Computed values

The (100) surface of SnIrO4 in Cmmm was studied in DFT (r2SCAN), where its E_ad (intact H₂, r2SCAN) equals -0.12 eV.

scandium digermanide(151) in Cmcm was studied in DFT-PBEsol, where its surface energy equals 1.3 J m-2.

The (113) surface of Hf3CoGe3 in C2/m (no spin) was studied in DFT (r2SCAN), where its surface energy equals 1.7 J m-2.

L10 FePd in P4/mmm was studied in DFT (r2SCAN), where its B_0 equals 179 GPa.

Sr3CuZr4(AsO4)8 in P1 was studied in DFT-PBEsol, where its density equals 4.23 g/cm3 and its energy relative to competing phases equals 80 meV per atom.

A neutral palladium vacancy defect in intermetallic Zr₂PdGa₃ in Cm was studied in DFT (r2SCAN), where its vacancy-induced change in total magnetic moment equals 0.00 μB.

intermetallic Hf₅Hg₃(111) in I4/mcm was studied in DFT (r2SCAN), where its work function equals 4.0 eV.

potassium calcium arsenide (KCaAs) in P4/nmm was studied in hybrid DFT (HSE06), where its theoretical energy gap equals 2.1 eV.

Within DFT (r2SCAN), Al₄₈HfGe₁₁O₉₆ in C2/m is found to have a density of 4.07 g/cm3, an energy relative to competing phases of 22 meV per atom and a cohesive energy (E_coh) of 6.15 eV/atom.

Within DFT (r2SCAN), the (010) surface of Co3Pb5Ge in C2/m is found to have a work function of 4.1 eV.

The (331) surface of half-Heusler MgCuBi in F-43m was studied in DFT (r2SCAN), where its surface energy equals 0.8 J m-2.

Zr3AlN in Cmcm was studied in DFT-PBEsol, where its total magnetic moment per atom equals 0.0 Bohr magnetons per atom.

Within r2SCAN+rVV10, intermetallic Ta₂V₃Ru in R-3m is found to have a G-modulus of 97 GPa and a Young's modulus (Y) of 256 GPa.

CuAl₂₄B₇N₃₂ in P1 was studied in DFT (r2SCAN), where its E_f equals -1.3 eV/atom.

intermetallic Ho₂RuIr₃ in P6₃/mmc was studied in DFT (r2SCAN), where its E_f equals -0.8 eV/atom.

Within r2SCAN+rVV10, Rb₃Br₂Cl in P-3m1 is found to have an atomic volume of 32 A^3/atom.

V6IrAl in Pm-3 was studied in DFT (r2SCAN), where its E_f equals -0.4 eV/atom.

A (22-1)-oriented surface of gadolinium vanadium oxide (GdV₂O₄) in Fddd was studied in r2SCAN+U+rVV10 (remark: may be polar), where its surface energy equals 1.9 J m-2.

A (110)-oriented surface of titanium germanide (Ti₃Ge) in I-4 was studied in DFT (r2SCAN) (remark: on (110), next to Ti), where its energy barrier for H₂ dissociation from the molecularly adsorbed state (r²SCAN) equals 0.06 eV, its r2SCAN final-state (FS) energy of H₂ split into neighbouring adsorbates equals -1.71 eV and its r2SCAN saddle-point energy for H₂ dissociation equals -0.28 eV.

Within DFT-PBEsol, lanthanum zirconium oxide (La₃ZrO) in Pm-3m is found to have a G-modulus of 34 GPa and a Young's modulus (Y) of 87 GPa.

BaSn2O3 in C2/c was studied in DFT (r2SCAN), where its density equals 5.59 g/cm3, its energy relative to competing phases equals 83 meV per atom and its cohesive energy (E_coh) equals 4.82 eV/atom.

Within hybrid DFT (HSE06), HgMnTeO6 in P312 (remark: the magnetic order is undecided) is found to have a total magnetic moment per atom of 0.0 Bohr magnetons per atom.

Within DFT (r2SCAN), gadolinium nickel silicide (Gd₃Ni₆Si₂) in Im-3m is found to have a largest atomic magnetic moment of 7.06 μB, a magnetisation μ_0M of 0.00 T, an abs((N_↑ − N_↓)/(N_↑ + N_↓)) at E_F of 0.00 % and a FM stabilisation energy against the most favourable competing order of -11 meV per magnetic atom.

Within DFT (r2SCAN), LaSnO in Cmcm is found to have an E_f of -2.3 eV/atom.